* B2 TiRu, Mn_Ti, 25% Mn substitution: EV93 near-Fermi-level density of states (DOS, window half-width ≈ 0.4 eV) 0.450 states/eV per atom, spin polarization around the Fermi energy 42.89 %, total spin moment per cell 3.34 μB, largest on-site spin moment 3.263 μB
* Ti3Ta3Ge4 in C2: r2SCAN+SOC near-Fermi-level density of states (DOS, window half-width ≈ 0.4 eV) 0.357 states/eV per atom
* WC-type WN, La_W, 25% La substitution: DFT-LDA near-Fermi-level density of states (DOS, window half-width ≈ 0.4 eV) 0.360 states/eV per atom
* GeSiC3 in Cm, no. 8, Sn_C (site 6 of 6), 1 out of 18: DFT (PBEsol) near-Fermi-level density of states (DOS, window half-width ≈ 0.4 eV) 0.115 states/eV per atom
* Sc4ZrAg3 in P4/mmm, neutral Zr vacancy, 32-atom cell: HSE06 hybrid DFT near-Fermi-level density of states (DOS, window half-width ≈ 0.4 eV) 0.789 states/eV per atom
* Ti3NbGe8 in C222, no. 21, Ge_Ti^{×} (site 1 of 2), cell size N_atoms = 24: rev-vdW-DF2 near-Fermi-level density of states (DOS, window half-width ≈ 0.4 eV) 0.391 states/eV per atom
* Ca2RhZn3 in R-3m, no. 166, v_Zn^{×}, cell size N_atoms = 24: DFT-LDA near-Fermi-level density of states (DOS, window half-width ≈ 0.4 eV) 0.581 states/eV per atom
* W3MoN4 in Pmn21, no. 31: OFR2 near-Fermi-level density of states (DOS, window half-width ≈ 0.4 eV) 0.528 states/eV per atom
* Nb5Ir4Zn in P4/mmm, no. 123, Ta_Nb (site 2 of 3), 1 out of 20: DFT (PBEsol) near-Fermi-level density of states (DOS, window half-width ≈ 0.4 eV) 0.792 states/eV per atom
* Sn5Te6 in C2/m, no. 12, Se_Te (site 1 of 3), 1 out of 18: r2SCAN+rVV10 near-Fermi-level density of states (DOS, window half-width ≈ 0.4 eV) 0.473 states/eV per atom
* ScPd5Si in P4/mmm, no. 123, In_Si, 1 out of 4: DFT (PBEsol) near-Fermi-level density of states (DOS, window half-width ≈ 0.4 eV) 0.305 states/eV per atom
* Ga6N3P2As in Pm, no. 6, v_Ga^{×} (site 4 of 6), cell size N_atoms = 24: HSE12s near-Fermi-level density of states (DOS, window half-width ≈ 0.4 eV) 0.107 states/eV per atom
* Hf6O in R-3, no. 148, v_Hf^{×}, cell size N_atoms = 28: r2SCAN meta-GGA near-Fermi-level density of states (DOS, window half-width ≈ 0.4 eV) 0.621 states/eV per atom
* Mo4AlS8 in I-4m2, no. 119: DFT (PBEsol) (remark: doubtful: the cell isn't fully relaxed) near-Fermi-level density of states (DOS, window half-width ≈ 0.4 eV) 0.518 states/eV per atom, spin polarization around the Fermi energy -4.85 %, largest on-site spin moment 0.082 μB
* PdNi2InSb in P3m1, neutral In vacancy, 30-atom cell: optB86b-vdW near-Fermi-level density of states (DOS, window half-width ≈ 0.4 eV) 0.599 states/eV per atom
* Au2Cu3InSn6 in R-3, no. 148, v_Cu^{×} (next to 1 Au, 1 In and 6 Sn), cell size N_atoms = 24: optPBE-vdW near-Fermi-level density of states (DOS, window half-width ≈ 0.4 eV) 0.404 states/eV per atom
* Y3Pd8Cu in Cm, no. 8: HSE06 hybrid DFT near-Fermi-level density of states (DOS, window half-width ≈ 0.4 eV) 0.360 states/eV per atom
* AgMnSe2 in P-3m1, no. 164, Mn_Ag^{×}, cell size N_atoms = 36: r2SCAN+rVV10 near-Fermi-level density of states (DOS, window half-width ≈ 0.4 eV) 0.357 states/eV per atom, spin polarization around the Fermi energy 94.66 %, total spin moment per cell 42 μB, largest on-site spin moment 4.545 μB
* MgPd3Au3 in P63/m, no. 176, Cu_Pd, 1 out of 12: r2SCAN+SOC near-Fermi-level density of states (DOS, window half-width ≈ 0.4 eV) 0.321 states/eV per atom
* NiCuAg5Zn in Pmmm: r2SCAN meta-GGA near-Fermi-level density of states (DOS, window half-width ≈ 0.4 eV) 0.367 states/eV per atom, ΔE_mix vs. P4/mmm NiCu6Zn and P4/mmm NiAg6Zn 37.17 meV/atom
* MgRh2BiO6 in R3, no. 146: r2SCAN meta-GGA near-Fermi-level density of states (DOS, window half-width ≈ 0.4 eV) 0.274 states/eV per atom
* PtPd3Au2 in P4/mmm, no. 123, Pt_Au^{×}, cell size N_atoms = 24: r2SCAN meta-GGA near-Fermi-level density of states (DOS, window half-width ≈ 0.4 eV) 1.118 states/eV per atom
* Rh7Ni2 in P-31m, no. 162, Fe_Ni, 1 out of 6: r2SCAN meta-GGA near-Fermi-level density of states (DOS, window half-width ≈ 0.4 eV) 1.293 states/eV per atom, spin polarization around the Fermi energy 1.84 %, total spin moment per cell 14.05 μB, largest on-site spin moment 3.356 μB
* Ti2CF2 MXene, F_i^{×}, cell size N_atoms = 35: HSE03 near-Fermi-level density of states (DOS, window half-width ≈ 0.4 eV) 0.249 states/eV per atom
* Pt2Si in I4/mmm, Li substituting for Pt, 1 in 32: vdW-DF3-opt1 near-Fermi-level density of states (DOS, window half-width ≈ 0.4 eV) 0.307 states/eV per atom
* Cr2AgS4 in I41/amd, Zn substituting for Ag, 1 in 4: rMS-RPBEl near-Fermi-level density of states (DOS, window half-width ≈ 0.4 eV) 0.339 states/eV per atom, spin polarization around the Fermi energy 68.79 %, total spin moment per cell 21.23 μB, largest on-site spin moment 2.888 μB
* PtPd9Bi2 in P4/mmm, Zn substituting for Pd (site 2 of 4), 1 in 18: BEEF-vdW near-Fermi-level density of states (DOS, window half-width ≈ 0.4 eV) 0.786 states/eV per atom
* MgAlB4 in P6/mmm, Tl substituting for Al, 1 in 4: DFT-LDA near-Fermi-level density of states (DOS, window half-width ≈ 0.4 eV) 0.145 states/eV per atom
* Zr4GaC3 in P63/mmc: DFT-LDA near-Fermi-level density of states (DOS, window half-width ≈ 0.4 eV) 0.249 states/eV per atom
* fluorite-type PtSn2, Al_Pt, 1 out of 8: WC (remark: doubtful) near-Fermi-level density of states (DOS, window half-width ≈ 0.4 eV) 0.442 states/eV per atom
* Pt5S5Se3Te2 in P3m1, neutral Te vacancy (site 2 of 2), 45-atom cell: r2SCAN+D3(BJ)-ATM near-Fermi-level density of states (DOS, window half-width ≈ 0.4 eV) 0.246 states/eV per atom
* B2 NiMn, Pt_Mn, 1 out of 16: DFT (PBEsol) near-Fermi-level density of states (DOS, window half-width ≈ 0.4 eV) 0.780 states/eV per atom, spin polarization around the Fermi energy -25.66 %, total spin moment per cell 65.38 μB, largest on-site spin moment 3.473 μB